Calculated properties

compound; symmetry; system; method; remark; result
GeSnTe3; P-31m, trigonal; -; optB86b-vdW; -; electronic density of states near the Fermi level (within about 0.4 eV) 0.356 states/eV per atom
ordered In0.75Ga0.25Te; R3m, rhombohedral; -; r2SCAN+D3(BJ); doubtful; effective mass of electrons 0.11 m₀
Ni2PdSn; P4/mmm; -; PET-OMAD-S (machine-learned potential); -; compression modulus 171 GPa
In2CF2; P-3m1; -; r2SCAN; -; average volume per atom 13.1 A^3/atom
Be4SeO7; F-43m; -; PBEsol; -; formation enthalpy -2.04 eV/atom
ordered GaTe0.5S0.5; P63mc, hexagonal; -; rVV10; -; formation enthalpy -0.47 eV/atom
Ga2AlBN4; P-42m; -; SOGGA; -; formation enthalpy -0.82 eV/atom
TiCoMo; Imma; -; r2SCAN; -; "density ρ 7.826 g/cm3; mean distance to the closest neighbouring atom 2.610 Å; unit cell dimension a 4.921 Å; unit cell dimension b 4.987 Å; cell parameter along the c axis 7.012 Å; mean distance between the cobalt site and the 6 closest atoms 2.483 Å"
Rh6SbSn; Fm-3m, cubic; -; PBEsol; -; "electronic density of states near the Fermi level (within about 0.2 eV) 0.937 states/eV per atom; Voigt–Reuss–Hill shear modulus 96.70 GPa; Young's modulus (Voigt–Reuss–Hill average) 254.9 GPa; c11 315.1 GPa; c12 192.9 GPa; c44 131.5 GPa"
Cu2NbPt; P4/mmm, tetragonal; -; LAK; -; formation enthalpy -0.06 eV/atom
NiPt2Te6; R-3; -; LDA; -; calculated electronic band gap 0.00 eV
BiO3Sb; Pna21, orthorhombic; ε = +3% along [100], all other strain components zero; r2SCAN; -; calculated min. direct gap 2.799 eV
Be3As2; P63/mmc; -; r2SCAN+D4; -; average volume per atom 15.2 A^3/atom
ordered Sn0.1Ge0.3Si0.6; Imm2, orthorhombic; (100) biaxial strain, ε = +3%; HSE06; -; "calculated min. direct gap 0.435 eV; strain energy 22.78 meV per atom; average in-plane stress (tensile positive) 5.269 GPa"
LiSmS2; R-3m; -; PBEsol+U+SOC; -; "largest atomic spin magnetic moment 4.915 μ_B; maximum magnitude of the site-projected orbital moment 2.781 μ_B"
B4ScV; Immm, orthorhombic; keeping the ScTaB4 lattice; MS0; -; electronic density of states near the Fermi level (within about 0.2 eV) 0.229 states/eV per atom
Ni2Si3V; P-4m2, tetragonal; -; PBEsol; -; lowest zone-center optical phonon frequency (negative if imaginary) 168.9 cm⁻¹
CaCd2ZnTe4; R3m; -; AM05; -; effective mass of electrons 0.11 m₀
Ba2AgAu4Sb3; P-4m2; -; r2SCAN+SOC; -; formation enthalpy -0.65 eV/atom
CaSe3Sr2; P-3m1, trigonal; -; r2SCAN; -; average volume per atom 29.3 A^3/atom
AgHf2Pd3; P4mm, tetragonal; -0.5% uniaxial strain parallel to [001]; PBEsol; -; "electronic density of states near the Fermi level (within about 0.2 eV) 0.373 states/eV per atom; strain energy 0.246 meV per atom; uniaxial stress σ (positive in tension) -1.053 GPa"
LaLuO6Y2; Pm, monoclinic; -; PBEsol; -; effective mass of electrons 1.13 m₀
AgPd2Sn; P4/mmm, tetragonal; keeping the Au2AgSn lattice; HSE06; -; electronic density of states near the Fermi level (within about 0.2 eV) 0.347 states/eV per atom
AuPt2Sn; P4/mmm, tetragonal; -; LDA; -; average volume per atom 16.5 A^3/atom
Ge3N4; I-43d, cubic; -; r2SCAN; -; lowest zone-center optical phonon frequency (negative if imaginary) 152.3 cm⁻¹
wurtzite AsB; P63mc, hexagonal; ε = -4.5% along [0001], all other strain components zero; r2SCAN; -; "strain energy 37.33 meV per atom; uniaxial stress σ (positive in tension) -20.23 GPa"
ordered Ga1.5Al0.5NSb; Cmm2, orthorhombic; -; LDA; -; electronic density of states near the Fermi level (within about 0.2 eV) 0.296 states/eV per atom
Cu3S2Tl; P-3m1, trigonal; -; PBEsol; -; effective mass of electrons 0.17 m₀
MnCoB; Ima2; -; r2SCAN+rVV10; -; "electronic density of states near the Fermi level (within about 0.4 eV) 0.482 states/eV per atom; spin polarization near the Fermi level 2.39 %; largest atomic spin magnetic moment 2.879 μ_B"
BPPt4; P4/mmm, tetragonal; -; PBEsol; -; "electronic density of states near the Fermi level (within about 0.2 eV) 0.282 states/eV per atom; Drude ħω_p (rms average over x, y and z) 5.711 eV; Drude plasma frequency for light polarized in the basal plane 5.055 eV; intraband plasma energy for polarisation parallel to the c axis 6.837 eV; orientation-averaged ρλ product 12.09 10⁻¹⁶ Ω m²; basal-plane ρλ 17.02 10⁻¹⁶ Ω m²"
BaZnCu2P2; P-3m1; -; HSE06; doubtful; calculated electronic band gap 0.29 eV
Y2PdZnAl4; Amm2; -; LAK; -; calculated electronic band gap 0.00 eV